According to r²SCAN+rVV10, InMg2Ru (No. 194) has an average DOS within approximately ±0.4 eV of the Fermi level of 0.503 states/eV per atom.
At the DFT-PBEsol level, neutral Yb_Mn in MnS4Yb2 (No. 227) (28-atom supercell) (remark: doubtful) shows an average DOS within approximately ±0.4 eV of the Fermi level of 2.616 states/eV per atom, a DOS spin polarization near EF of 69.64 % and a net μ_spin per cell of 7 μB.
At the HSE12s level, the (010) surface plane of CY (No. 12) (slab thickness = 7.0 Å) shows an average DOS within approximately ±0.2 eV of the Fermi level of 0.462 states/eV per atom.
At the DFT-PBEsol level, In4MgPt (No. 140) shows an average DOS within approximately ±0.4 eV of the Fermi level of 0.373 states/eV per atom.